DFT results

| Crystal | Functional | Remark | Result |
|---|---|---|---|
| gas-phase abstraction from RhF6 by SiH3 to form RhF5 and SiH3F | PW6B95-D3(BJ)//ωB97X-D3(BJ) | the same calculation in ωB97M-V missed its lab check on transition metals' reaction enthalpies | ΔH_rxn at 298 K -450.4 kJ/mol |
| gas-phase reaction Nb(OtBu)5 + NH3 → Nb(NH2)(OtBu)4 + tBuOH | r²SCAN-D4//PBE0-D3(BJ) | not checked against measurements | enthalpy of reaction at 298 K 41.7 kJ/mol |